| compound | symmetry | functional | ΔHf [eV per atom] |
|---|---|---|---|
| Hf₂CN | R3m | r²SCAN | -1.14 |